crystal & symmetry & method & remark & result \\
\hline
Ta$_{5}$Mo$_{3}$ & P4/mmm, #123 & hybrid DFT (HSE06) & - & atomic volume 17 Å³/atom \\
Ga$_{3}$In$_{2}$As$_{4}$Sb & Cm, #8 & GFN1-xTB (tight binding) & - & atomic volume 26 Å³/atom \\
VPd$_{3}$Au$_{2}$ & Cmmm, #65 & DFT (r2SCAN) & not the ground state; without LO-TO splitting & highest phonon wavenumber at q = 0 (without LO–TO splitting) 206 cm-1 \\
KMg$_{2}$Cd$_{2}$P$_{3}$ & R-3m, #166 & hybrid DFT (HSE06) & doubtful & effective mass of electrons 0.14 m_0 \\